Compound; Symmetry; Case; Method; Remark; Result; lab value
Ge6SiO8; P63mc; -; DFT-r2SCAN; -; "theoretical density 4.07 g/cc; energy above the convex hull of competing phases 166 meV atom⁻¹; cohesion energy 4.91 eV per atom"; -
triclinic Na₂₄Er₇GaBr₄₈; P1̄; -; r2SCAN+rVV10; -; formation enthalpy -1.86 eV per atom; -
tetragonal PdSbO₄; I4₁md; -; DFT-r2SCAN; -; cell volume per atom 11.6 Å^3/atom; -
Tl2Pt2O7; Fd-3m; -; r2SCAN+rVV10; -; formation enthalpy -0.91 eV per atom; -
MnPd3Cu4; P4/mmm; -; DFT-r2SCAN; -; formation enthalpy -0.17 eV per atom; -
cubic Sc₂Co₂₁B₆ (111); Fm3̄m; -; BEEF-vdW, on RPBE's structures; -; energy of adsorption E_ad of oxygen at the BEEF-vdW level -0.75 eV; -
tetragonal Hf₂Zr₂O; P4/mmm; -; DFT-r2SCAN; -; cell volume per atom 18.5 Å^3/atom; -
YMoO3; Pnma; -; r2SCAN+rVV10; -; "modulus of elasticity in shear 73 GPa; Young's modulus 195 GPa"; -
TiNb3Ni12; Pmm2; -; DFT-r2SCAN; -; "theoretical density 8.99 g/cc; energy above the convex hull of competing phases 16 meV atom⁻¹; cohesion energy 5.30 eV per atom; density of states at the Fermi level 0.68 per eV per atom"; -
Nb5V2; I4/mmm; (112) surface; DFT-r2SCAN; -; surface formation energy 2.43 J/m²; -
orthorhombic Cs₂WSe₄; Pnma; -; r2SCAN+rVV10; -; cell volume per atom 36.1 Å^3/atom; -
sillenite Bi₁₂GeO₂₀ (110); -; -; DFT-r2SCAN; -; H adsorption energy at an anion site -0.21 eV; -
cubic TbIrGa₃ (110); Pm3̄m; -; the study of adsorption in HSE06 (starting from r2SCAN's structures); -; adsorption energy E_ads of S at the HSE06 level -2.116 eV; -
Er6MnBi2; P-62m; -; r2SCAN+rVV10; -; "elongation of the Wulff polyhedron 1.2; Wulff shape flatness 1; area fraction of the dominant facet family in the Wulff shape 38 %; Wulff-averaged surface energy 1.19 J/m²; E_f of a 5 nm nanoparticle -0.309 eV per atom; Wadell sphericity of the Wulff polyhedron 0.95"; -
Sc11W12MoO48; P2/m; -; r2SCANh; -; formation enthalpy -2.81 eV per atom; -
monoclinic K₂Nb₃Cl₉; C2/m; Hᵢ center; the study of a defect (r2SCAN+rVV10, against HSE06's band edges); -; defect formation energy at mid-gap under the most favorable growth conditions 0.60 eV; -
δ-molybdenum mononitride; P6₃mc; -; DFT-r2SCAN; -; "theoretical density 9.09 g/cc; energy above the convex hull of competing phases 32 meV atom⁻¹; cohesion energy 5.71 eV per atom; density of states at the Fermi level 0.34 per eV per atom"; MoN (hexagonal): density = 9.2 g/cm³ (298 K)
orthorhombic Hg₂CdTeS₂; Cmc2₁; -; r2SCAN+rVV10; -; total magnetic moment per atom 0.00 μB/atom; -
orthorhombic TiIrSi (210); Pnma; -; DFT-r2SCAN; -; surface formation energy 2.23 J/m²; -
HgAs2; C2/m; -; r2SCAN+D4; -; energy per unit area required to peel a layer from the bulk 28.0 meV/Å^2; -
GaNbO4; C2/m; Cr on Ga's site; the study of a defect (r2SCAN, against HSE06's band edges); -; defect formation energy at mid-gap under the most favorable growth conditions -0.05 eV; -
In24TaV7O56; Fmm2; -; DFT-r2SCAN; -; cell volume per atom 12.1 Å^3/atom; -
rhombohedral Er₂AgAl₃; R3̄m; -; DFT-r2SCAN; -; formation enthalpy -0.51 eV per atom; -
rhombohedral Sr₆YCr(BO₃)₆; R3̄; ion: Cu, by: interstitial, directions: 1; r2SCAN (on a learned potential's structures, which DFT didn't relax again where its forces were small, with any size correction from that potential's own relaxations); here with no correction for the supercell's size; diffusion barrier of interstitial copper along the most favourable path 0.758 eV; -